Simulation summary

transition-state theory on r²SCAN+rVV10 predicts that tricarbonyl(1,3-cyclohexadiene)ruthenium adsorbed on a full inhibitor layer of (dimethylamino)trimethylsilane (bound by SiMe3(NMe2) + H* → SiC3H9* + C2H7N; 0.7 per nm²) on SiOCH, modeled as methylated amorphous SiO2 with 2.8 Si-CH3 and 1.4 OH per nm² (1.45 nm² cell, gas at 10 Pa) (remark: not checked against measurements; one patch of a glass that a learned potential made; the slab may have a lower form; with estimated vibrations) has a common logarithm of the fraction of sites occupied by the intact molecule at equilibrium at 250 °C, disregarding reactions of -8.8.
transition-state theory on ωB97M-V//r²SCAN+rVV10 predicts that tricarbonyl(trimethylenemethane)ruthenium adsorbed on a full inhibitor layer of butylphosphonic acid (bound by BuPO3H2 + OH* → PC4H10O3* + H2O; 5.4 per nm²), less one molecule per cell, on a-Al2O3 slab with 7.2 surface OH per nm² (1.11 nm² cell, gas at 10 Pa) (remark: not checked against measurements; one patch of a glass that a learned potential made; the reference layer relaxed to a lower form; the slab has a lower form; with estimated vibrations) has a common logarithm of the fraction of sites occupied by the intact molecule at equilibrium at 250 °C, disregarding reactions of -8.2.
transition-state theory on optB88-vdW//r²SCAN+rVV10 gives bis(cyclopentadienyl)ruthenium adsorbed on a full inhibitor layer of butanethiol (bound by BuSH → C4H9S* + ½ H2; 6.1 per nm²), less one molecule per cell, on clean Cu(111) surface (1.48 nm² cell, gas at 10 Pa) (remark: not checked against measurements; with estimated vibrations) a common logarithm of the fraction of sites occupied by the intact molecule at equilibrium at 250 °C, disregarding reactions of -8.7.
transition-state theory on r²SCAN+rVV10 predicts that HfCl4 adsorbed on a full inhibitor layer of aniline (bound by aniline → aniline*; 1.8 per nm²) on clean Pt(111) surface (1.67 nm² cell, gas at 10 Pa) (remark: not checked against measurements; it binds more strongly between the inhibitors; rates may be too high at low temperature; with estimated vibrations) has a common logarithm of the fraction of sites occupied by the intact molecule at equilibrium at 250 °C, disregarding reactions of -0.6.
transition-state theory on optB88-vdW//r²SCAN+rVV10 predicts that tetrakis(dimethylamido)titanium adsorbed on clean W(110) surface (1.13 nm² cell, gas at 10 Pa) (remark: not checked against measurements) has a common logarithm of the fraction of sites occupied by the intact molecule at equilibrium at 250 °C, disregarding reactions of 0.0.
transition-state theory on optB88-vdW//r²SCAN+rVV10 gives H2 adsorbed on a full inhibitor layer of butylphosphonic acid (bound by BuPO3H2 → PC4H10O3* + ½ H2; 5.7 per nm²) on clean Ru(0001) surface (1.57 nm² cell, gas at 10 Pa) (remark: r2SCAN+rVV10 missed its lab check on layers' densities and losses; includes a rearrangement of the surface) a common logarithm of the fraction of sites occupied by the intact molecule at equilibrium at 250 °C, disregarding reactions of -9.5.
transition-state theory on rev-vdW-DF2//r²SCAN+rVV10 gives tricarbonyl(2,3-dimethylbutadiene)ruthenium adsorbed on a full inhibitor layer of acetic acid (bound by AcOH → C2H3O2* + ½ H2; 5.6 per nm²) on bare (100) face of TiN (1.78 nm² cell, gas at 10 Pa) (remark: not checked against measurements; its electronic state is in doubt; with estimated vibrations) a common logarithm of the fraction of sites occupied by the intact molecule at equilibrium at 250 °C, disregarding reactions of -12.5.
transition-state theory on optB88-vdW//r²SCAN+rVV10 predicts that Mo(CO)6 adsorbed on a-HfO2 slab with 6.7 surface OH per nm² (1.19 nm² cell, gas at 10 Pa) (remark: not checked against measurements; one patch of a glass that a learned potential made) has a common logarithm of the fraction of sites occupied by the intact molecule at equilibrium at 250 °C, disregarding reactions of -5.8.
transition-state theory on optB88-vdW//r²SCAN+rVV10 gives tricarbonyl(trimethylenemethane)ruthenium adsorbed on a full inhibitor layer of benzenethiol (bound by PhSH + NH2* → C6H5S* + NH3; 3.4 per nm²), less one molecule per cell, on amorphous Si3N4 with 4.3 NH2 and 4.3 NH per nm² (1.16 nm² cell, gas at 10 Pa) (remark: not checked against measurements; one patch of a glass that a learned potential made; the slab has a lower form; with estimated vibrations) a common logarithm of the fraction of sites occupied by the intact molecule at equilibrium at 250 °C, disregarding reactions of -7.8.
transition-state theory on optB88-vdW//r²SCAN+rVV10 gives tetrakis(dimethylamido)hafnium adsorbed on clean CoSi2(111) terminated by a Si-Co-Si trilayer (1.10 nm² cell, gas at 10 Pa) (remark: not checked against measurements) a common logarithm of the fraction of sites occupied by the intact molecule at equilibrium at 250 °C, disregarding reactions of 0.0.
transition-state theory on HSE06-D3(BJ)//r²SCAN+rVV10 predicts that MoCl5 adsorbed on a full inhibitor layer of (dimethylamino)trimethylsilane (bound by SiMe3(NMe2) + H* → SiC3H9* + C2H7N; 3.4 per nm²) on a-TiO2 slab with 4.1 surface OH per nm² (1.46 nm² cell, gas at 10 Pa) (remark: not checked against measurements; one patch of a glass that a learned potential made; with estimated vibrations) has a common logarithm of the fraction of sites occupied by the intact molecule at equilibrium at 400 °C, disregarding reactions of -8.6.
transition-state theory on rev-vdW-DF2//r²SCAN+rVV10 predicts that B2H6 adsorbed on bare Si0.5Ge0.5(100), with buckled dimers (p(2×2)) (1.22 nm² cell, gas at 10 Pa) (remark: not checked against measurements; one random arrangement of the alloy) has a common logarithm of the fraction of sites occupied by the intact molecule at equilibrium at 250 °C, disregarding reactions of -8.1.